compound  case  method  remark  result
an isolated pair of neutral Ti and Pt atoms  lowest electronic state found, head-on collision, by centre-of-mass energy  scalar-relativistic LDA  not checked against measurements; lacks spin-orbit coupling, which matters here  minimum interatomic separation R_min in a collision at 1 eV 1.570 Å; minimum interatomic separation R_min in a collision at 3 eV 1.531 Å; minimum interatomic separation R_min in a collision at 10 eV 1.433 Å; minimum interatomic separation R_min in a collision at 30 eV 1.281 Å; minimum interatomic separation R_min in a collision at 100 eV 1.062 Å
Ne–Br pair (neutral atoms, isolated)  lowest electronic state found, head-on collision, by centre-of-mass energy  scalar-relativistic MP2  not checked against measurements  minimum interatomic separation R_min in a collision at 1000 eV 0.4455 Å; minimum interatomic separation R_min in a collision at 3000 eV 0.2922 Å
Ga–Nb pair (neutral atoms, isolated)  lowest electronic state found, head-on collision, by centre-of-mass energy  scalar-relativistic ωB97M-V  not checked against measurements  minimum interatomic separation R_min in a collision at 1 eV 1.977 Å; minimum interatomic separation R_min in a collision at 3 eV 1.835 Å; minimum interatomic separation R_min in a collision at 10 eV 1.608 Å; minimum interatomic separation R_min in a collision at 30 eV 1.360 Å; minimum interatomic separation R_min in a collision at 100 eV 1.079 Å; minimum interatomic separation R_min in a collision at 300 eV 0.833 Å
an isolated pair of neutral Rh and Sb atoms  lowest electronic state found, head-on collision, by centre-of-mass energy  scalar-relativistic LDA  not checked against measurements  minimum interatomic separation R_min in a collision at 1 eV 1.813 Å; minimum interatomic separation R_min in a collision at 3 eV 1.757 Å; minimum interatomic separation R_min in a collision at 10 eV 1.635 Å; minimum interatomic separation R_min in a collision at 30 eV 1.458 Å; minimum interatomic separation R_min in a collision at 100 eV 1.210 Å; minimum interatomic separation R_min in a collision at 300 eV 0.961 Å